| Compound | Case | Method | Remark | Result |
|---|---|---|---|---|
| CH(O)CH$_2$CH$_2$CHCHCH ring adsorbed on Ru(10$\bar{1}$1) | - | r²SCAN+rVV10//rev-vdW-DF2 | the same calculation in rev-vdW-DF2 missed its lab check | formation energy relative to H$_2$O(g), CH$_4$(g) and H$_2$(g) 4.53 eV |
| substitutional N at the O site in amorphous InGaZnO$_4$ | at an O site originally bonded to Zn at 1.97 Å, In at 2.06 Å, In at 2.20 Å, In at 2.21 Å, Fermi level at the conduction band minimum, against ½N2 and ½O2 | r²SCAN | a learned potential made the glass; not checked against measurements, and a related check on crystals missed; one site in one model; the holes would rather be in the valence band | energy of formation for charge state +1 6.42 eV |
| CH2 adsorbed on Si-terminated ZrSi2(021) (axes c < a < b) | - | optB88-vdW//rev-vdW-DF2 | the same calculation in rev-vdW-DF2 missed its lab check | E$_f$ (vs. CH$_4$(g), H$_2$(g)) 0.49 eV |
| RhCl(CO) adsorbed on Rh(111) precovered with 3.0 Cl per nm² | 1.01 nm² cell | optB88-vdW//rev-vdW-DF2 | the same calculation in rev-vdW-DF2 missed its lab check on clean surfaces | ΔE$_f$ (vs. Rh(s), CH$_4$(g), H$_2$O(g), HCl(g), H$_2$(g)) 0.24 eV; shift in adsorption energy vs. the clean surface (positive if weaker) -0.01 eV |